Calculated properties

At the r²SCAN level, tetragonal Al<sub>2</sub>As<sub>5</sub>Ga<sub>2</sub>In (I-4m2, no. 119) shows a m<sub>h</sub>* (harmonic average over directions) of 0.178 m_0, a G<sub>H</sub> of 41.11 GPa, an isotropic Young's modulus in the Voigt–Reuss–Hill (VRH) scheme of 103.3 GPa, a single-crystal elastic constant C11 of 134.4 GPa and a single-crystal elastic constant C12 of 25.77 GPa.
At the HSE level, Ag2HgSnS2Se2 (C2) shows a m<sub>h</sub>* (harmonic average over directions) of 0.263 m_0.
At the LMBJ level, monoclinic GeN<sub>4</sub>Sc<sub>2</sub>Zn (Pm, no. 6) (remark: doubtful) shows a m<sub>h</sub>* (harmonic average over directions) of 2.781 m_0.
At the DFT-LDA level, triclinic In<sub>2</sub>MgS<sub>2</sub>Se<sub>2</sub> (P1, no. 1) shows a m<sub>h</sub>* (harmonic average over directions) of 0.346 m_0 and a ΔE<sub>mix</sub> vs. I-4 MgIn<sub>2</sub>Se<sub>4</sub> and I-4 MgIn<sub>2</sub>S<sub>4</sub> of 2.372 meV/atom.
At the HLE16 level, monoclinic AgCs<sub>2</sub>CuMg<sub>2</sub>Se<sub>4</sub> (C2/m, no. 12) (remark: doubtful) shows a m<sub>h</sub>* (harmonic average over directions) of 1.695 m_0.
At the GGA-PBEsol level, K2CaMgAs2 (P-4m2) (remark: doubtful) shows a m<sub>h</sub>* (harmonic average over directions) of 2.121 m_0.
At the r²SCAN level, trigonal Al<sub>3</sub>AsBP<sub>3</sub> (P3m1, no. 156) shows a m<sub>h</sub>* (harmonic average over directions) of 0.351 m_0.
According to r²SCAN, CsKBrI (R3m) (remark: doubtful) has a m<sub>h</sub>* (harmonic average over directions) of 1.665 m_0.
At the r2SCAN+rVV10 level, orthorhombic Au<sub>4</sub>Fr<sub>4</sub>SSe<sub>3</sub> (Imm2, no. 44) shows a m<sub>h</sub>* (harmonic average over directions) of 0.836 m_0 and a ΔE<sub>mix</sub> vs. Cmcm FrAuSe and Cmcm FrAuS of 0.934 meV/atom.
At the r²SCAN level, tetragonal Al<sub>2</sub>CO (I-42d, no. 122) shows a m<sub>h</sub>* (harmonic average over directions) of 1.310 m_0.
At the r²SCAN level, tetragonal BeCd<sub>4</sub>Te<sub>5</sub> (I-4, no. 82) shows a m<sub>h</sub>* (harmonic average over directions) of 0.247 m_0.
At the LMBJ level, rhombohedral InS<sub>2</sub>Sc (R3m, no. 160) shows a m<sub>h</sub>* (harmonic average over directions) of 0.318 m_0.
At the rVV10 level, monoclinic CaCdCl<sub>2</sub>F<sub>2</sub> (P2/m, no. 10) (remark: doubtful) shows a m<sub>h</sub>* (harmonic average over directions) of 4.006 m_0.
According to mBJ, cubic ordered Na<sub>0.5</sub>Li<sub>1.5</sub>O (Pn-3m, no. 224) (remark: doubtful) has a m<sub>h</sub>* (harmonic average over directions) of 2.148 m_0.
According to TASK, GaAl5P5As (Cm) has a m<sub>h</sub>* (harmonic average over directions) of 0.384 m_0.
At the WC level, LiScNiSn (F-43m) shows a m<sub>h</sub>* (harmonic average over directions) of 0.385 m_0.